{"compound": "Mg2Zn6SeS3Te4", "space_group": "Fmm2", "method": "HSE", "mean atomic volume [Å^3/atom]": 25.5}
{"compound": "Ni10Al2SeS3", "space_group": "Amm2", "method": "rev-vdW-DF2", "mean atomic volume [Å^3/atom]": 13.8}
{"compound": "MgScPt6", "space_group": "P4/mmm", "method": "HSEsol", "average DOS within approximately ±0.4 eV of the Fermi level [states/eV per atom]": 0.554}
{"compound": "Au5Ag", "space_group": "Cmmm", "system": "(100) surface, 12.4 Å film", "method": "PBEsol+D3(BJ)", "average DOS within approximately ±0.2 eV of the Fermi level [states/eV per atom]": 0.265}